Calculated properties

According to r2SCAN+rVV10, hexagonal Tc(10$\bar{1}$1) grown on HfO$_2$(010) (Pbca) has a smallest cross-interface atomic separation of 2.02 Å and an interface dipole Δ of 0.755 eV.
At the r2SCAN+rVV10 level, fcc Ag(111) grown on trigonal AlPO$_4$(0001) shows a smallest cross-interface atomic separation of 2.27 Å and an interface dipole Δ of -2.12 eV.